DFT results

Q: What does HSE12 give for IrNi in Pm-3m (remark: doubtful: a missing or small moment may come from starting with too little spin, or none)?
A: The electronic DOS in a window of about ±0.2 eV centered on the Fermi energy is 0.664 states/eV per atom, the Fermi-surface average of vF is 6.419 10⁵ m/s, the isotropic shear modulus μ (Hill approximation) is 91.78 GPa, the Young's modulus E in the Hill approximation is 251.5 GPa, the C11 is 340.6 GPa and the C12 is 313.9 GPa.

Q: What does BEEF-vdW give for LuCuSn in P63/mmc?
A: The electronic DOS in a window of about ±0.2 eV centered on the Fermi energy is 0.387 states/eV per atom.

Task: estimate the LDA result for HfZr2 in I4/mmm.
Answer: electronic DOS in a window of about ±0.2 eV centered on the Fermi energy 1.533 states/eV per atom and Fermi-surface average of vF 3.781 10⁵ m/s

Task: estimate the LDA (VWN) result for Nb3Ru4Cu in I4/mmm.
Answer: electronic DOS in a window of about ±0.2 eV centered on the Fermi energy 0.369 states/eV per atom

Task: estimate the r2SCAN result for La3Zn in P4/mmm.
Answer: electronic DOS in a window of about ±0.2 eV centered on the Fermi energy 1.190 states/eV per atom, Fermi-surface average of vF 3.544 10⁵ m/s, isotropically averaged Drude plasma energy 4.239 eV, in-plane Drude plasma frequency 4.420 eV, ħω_p,c 3.851 eV and ⟨ρλ⟩ (orientational average) 12.16 10⁻¹⁶ Ω m²

Q: What does PBEsol give for PdTe2 in P-3m1 (+1% uniaxial strain along [11-20])?
A: The electronic DOS in a window of about ±0.2 eV centered on the Fermi energy is 0.487 states/eV per atom, the Fermi-surface average of vF is 6.602 10⁵ m/s, the elastic strain energy is 0.614 meV/atom and the axial stress under uniaxial loading (tensile positive) is 0.827 GPa.

Q: What does revTPSS give for D019 YMg3?
A: The electronic DOS in a window of about ±0.2 eV centered on the Fermi energy is 0.833 states/eV per atom.

Q: What does LDA give for CaScCu2Ga2 in P-3m1?
A: The electronic DOS in a window of about ±0.2 eV centered on the Fermi energy is 0.461 states/eV per atom.

Q: What does LDA give for Ru3Ir in P63/mmc?
A: The electronic DOS in a window of about ±0.2 eV centered on the Fermi energy is 0.827 states/eV per atom.

Task: estimate the HSE12 result for Al2RuGa3 in R-3m (with the lattice vectors of Mg2RuGa3).
Answer: electronic DOS in a window of about ±0.2 eV centered on the Fermi energy 0.395 states/eV per atom

Task: estimate the TM result for InB3Sb2As2 in Amm2.
Answer: electronic DOS in a window of about ±0.2 eV centered on the Fermi energy 0.168 states/eV per atom

Task: estimate the PBEsol result for chromium(II) sulfide (CrS) in P63/mmc (remark: not the ground state).
Answer: electronic DOS in a window of about ±0.2 eV centered on the Fermi energy 0.745 states/eV per atom, Fermi-surface average of vF 3.136 10⁵ m/s, spin polarisation in the vicinity of the Fermi level -0.15 % and largest single-site spin moment (m_max) 2.202 μ_B
Experimentally, CrS (monoclinic, C2/c) has an ordered moment of 3.4 μB (for Cr, neutron diffraction).

Q: What does SOGGA give for SrLaCu2P2 in P-3m1?
A: The electronic DOS in a window of about ±0.2 eV centered on the Fermi energy is 0.362 states/eV per atom.

Q: What does OFR2 give for CdHfZn in I4mm?
A: The electronic DOS in a window of about ±0.2 eV centered on the Fermi energy is 0.529 states/eV per atom and the Fermi-surface average of vF is 5.449 10⁵ m/s.

Q: What does HSE06 give for Y3Ni2Cu in P4/mmm?
A: The electronic DOS in a window of about ±0.2 eV centered on the Fermi energy is 0.500 states/eV per atom.

Task: estimate the HSE06 result for boron monosulfide (BS) in Fm-3m.
Answer: electronic DOS in a window of about ±0.2 eV centered on the Fermi energy 0.228 states/eV per atom and Fermi-surface average of vF 15.47 10⁵ m/s

Q: What does r2SCAN give for ZrMoN in P4/nmm (ε = +1% along [110], all other strain components zero)?
A: The electronic DOS in a window of about ±0.2 eV centered on the Fermi energy is 0.400 states/eV per atom, the isotropically averaged Drude plasma energy is 4.981 eV, the ⟨ρλ⟩ (orientational average) is 12.57 10⁻¹⁶ Ω m², the elastic strain energy is 1.899 meV/atom and the axial stress under uniaxial loading (tensile positive) is 4.621 GPa.

Task: estimate the r2SCAN result for NiCuAl in Cmcm ((010) plane strained biaxially by +1.2%).
Answer: electronic DOS in a window of about ±0.2 eV centered on the Fermi energy 0.284 states/eV per atom, elastic strain energy 3.100 meV/atom and mean in-plane stress (negative in compression) 3.421 GPa

Task: estimate the PBEsol result for InB3P2As2 in Cm.
Answer: electronic DOS in a window of about ±0.2 eV centered on the Fermi energy 0.038 states/eV per atom

Task: estimate the PBEsol result for Sc2Si3 in Fdd2.
Answer: electronic DOS in a window of about ±0.2 eV centered on the Fermi energy 0.358 states/eV per atom

Q: What does SOGGA give for YSi2 in P6/mmm?
A: The electronic DOS in a window of about ±0.2 eV centered on the Fermi energy is 0.576 states/eV per atom and the Fermi-surface average of vF is 6.977 10⁵ m/s.

Task: estimate the rVV10 result for Zr3SSeTe4 in P3m1 ((0001) plane strained biaxially by +2%).
Answer: electronic DOS in a window of about ±0.2 eV centered on the Fermi energy 0.201 states/eV per atom, elastic strain energy 5.897 meV/atom and mean in-plane stress (negative in compression) 1.577 GPa

Q: What does r2SCAN give for L10 VPt ((001) plane strained biaxially by -1%)?
A: The electronic DOS in a window of about ±0.2 eV centered on the Fermi energy is 0.610 states/eV per atom, the Fermi-surface average of vF is 5.071 10⁵ m/s, the elastic strain energy is 4.889 meV/atom and the mean in-plane stress (negative in compression) is -5.694 GPa.

Task: estimate the LDA result for delta-Sb2Te (ε_[1-100] = +0.8%, uniaxial).
Answer: electronic DOS in a window of about ±0.2 eV centered on the Fermi energy 0.088 states/eV per atom, elastic strain energy 0.304 meV/atom and axial stress under uniaxial loading (tensile positive) 0.427 GPa